Calculated properties

NbWCo6 (space group P-3m1) was studied in PET-OMat-S (machine-learned potential), where its B0 equals 236 GPa.

MgTe (space group P-3m1) was studied in r2SCAN+D3(BJ), where its B0 equals 22 GPa.

Within rVV10, C20H16Cl4Cu4As4 (space group P-1) is found to have a B0 of 13 GPa.

FeB2 (space group P6/mmm) was studied in PET-OMat-S (machine-learned potential), where its B0 equals 199 GPa.